Calculated properties

A (100)-oriented surface of tetragonal Co2BaGe2 (I4/mmm) (d_slab = 4.0 Å) was studied in r2SCAN (remark: doubtful), where its total magnetic moment per atom equals 0.33 μB/atom.
The (010) surface of Rb2NaMnO4 (P21/m) (8.9 Å film) was studied in r2SCAN, where its total magnetic moment per atom equals 0.25 μB/atom.
Within HSE06, a (0001)-oriented surface of rhombohedral DyOF (R-3m) (d_slab = 6.3 Å) is found to have a total magnetic moment per atom of 1.67 μB/atom.
NpTe (Pm-3m) was studied in HSE06, where its total magnetic moment per atom equals 2.47 μB/atom.
The (100) surface of Fe8Al2Si (C2/m) (15.0 Å film) was studied in N12, where its total magnetic moment per atom equals 1.29 μB/atom.
monoclinic NbTaFeO6 (Cm) was studied in SCAN+rVV10, where its total magnetic moment per atom equals 0.44 μB/atom.
The (11-20) surface of CoCuAl3 (R3m) (8.2 Å film) was studied in r2SCAN, where its total magnetic moment per atom equals 0.32 μB/atom.
Within SOGGA, tetragonal Pd2Co (I4/mmm) is found to have a total magnetic moment per atom of 0.89 μB/atom.